At the r²SCAN level, InAl4P5 in I-4 shows a directionally averaged hole effective mass (harmonic mean) of 0.344 m_0, a polycrystalline shear modulus in the Voigt-Reuss-Hill approximation of 48.32 GPa, a Hill-averaged Young's modulus of 122.2 GPa, a C11 of 140.7 GPa and a C12 of 53.63 GPa.
At the PET-OMat-S (machine-learned potential) level, Ag1 Au1 Ga2 Se4 in I-4, no. 82 shows a ΔEf of -0.39 eV per atom.
According to HSE, rubidium cadmium trichloride in P63/mmc, no. 194 (remark: doubtful) has a directionally averaged hole effective mass (harmonic mean) of 1.178 m_0.
According to PET-OMat-S (machine-learned potential), As1 La1 Ni2 Sb1 in Cmcm, no. 63 has a ΔEf of -0.74 eV per atom.
According to HSE12, Ni1 Pt5 Ti1 in P4/mmm, no. 123 has a calculated energy band gap of 0.00 eV.
At the r²SCAN level, Cd3NCl2I in Pm shows a calculated energy band gap of 1.32 eV.
According to r²SCAN, Al2 Ca1 Pt1 in R3m, no. 160 (using the BaPtAl2 cell parameters) has a phonon contribution to the basal-plane electrical resistivity at 300 K of 20.91 μΩ·cm, a phonon resistivity ρph parallel to c at T = 300 K of 44.84 μΩ·cm, a λe-ph of 0.651 and an electronic MFP λe (T = 300 K) of 6.680 nm.
According to SevenNet-0 (machine-learned potential), ScAu2Ga4 in R-3m (remark: doubtful: it relaxed to a cell whose proportions differ from the given one's by over 8%; without LO-TO splitting) has an ω_max(Γ) of 173 1/cm.
At the HSE level, Ce3 O8 Sn1 in Pm-3m, no. 221 (remark: doubtful: the cell and its end members may not have kept one structure) shows a mixing energy relative to CeO2 and SnO2 in the Fm-3m structure of 89.35 meV atom⁻¹.
According to rVV10, Hf1 Pt2 Se6 in R-3, no. 148 (using the HfPt2S6 cell parameters) (remark: without LO-TO splitting) has an ω_max(Γ) of 231 1/cm.
According to GGA-PBEsol, O3 Pd1 Sr1 in P6322, no. 182 has a ΔEf of -1.54 eV per atom.
At the SG4 level, Nb2 Rh1 V1 in P4/mmm, no. 123 (+4.5% isotropic strain within the (001) plane) (remark: without LO-TO splitting) shows an ω_max(Γ) of 266 1/cm.
At the r²SCAN level, Al1 Cu1 in Cmmm, no. 65 shows a calculated energy band gap of 0.00 eV. Experiment gives Al1 Cu1 (body-centered orthorhombic) a band gap of 0 eV (metallic, no gap).
According to GGA-PBEsol, Pb1 Si3 Sn6 in R3m, no. 160 (using the Sn6GeSi3 cell parameters) has a lowest zone-center optical phonon frequency (negative if imaginary) of 14.67 1/cm.
At the AM05 level, MoRuSi in I4mm shows a ρλ perpendicular to the c-axis of 8.514 10⁻¹⁶ Ω m² and a bulk resistivity × MFP, c direction of 15.47 10⁻¹⁶ Ω m².
At the r²SCAN level, Heusler TiCo2Al in Fm-3m, no. 225 shows a lowest zone-center optical phonon frequency (negative if imaginary) of 237.5 1/cm.
At the GGA-PBEsol level, Ba2 Ni2 O7 S1 Sr4 in P-1, no. 2 (remark: doubtful) shows an electron effective mass of 1.81 m_0.
According to HSE, Al1 Mo1 V2 in P42/mmc, no. 131 has a near-Fermi-level density of states (DOS, window half-width ≈ 0.2 eV) of 0.699 states/eV per atom.
At the HSE level, Al7 As5 Sb2 in R3m, no. 160 (under 1.5 GPa pressure) shows a calculated smallest direct gap of 1.524 eV.
According to rVV10, TaNb2Te6H3 in Cm has a bulk elastic modulus of 44 GPa.
According to HSE, Bi1 In2 Ni3 in P6/mmm, no. 191 has a V/N of 17.5 Å³ per atom.
At the N12-SX level, S2 Sn1 Zn1 in P3m1, no. 156 shows a calculated smallest direct gap of 1.988 eV.
According to r²SCAN, AgTlI4 in I-4 (at 3 GPa) has a V/N of 35.8 Å³ per atom.
According to GGA-PBEsol, Ir1 V1 in P21/m, no. 11 (using the NbIr cell parameters) has an average nearest-neighbour interatomic distance of 2.538 Å and an average distance from the V site to its 12 nearest neighbors of 2.834 Å.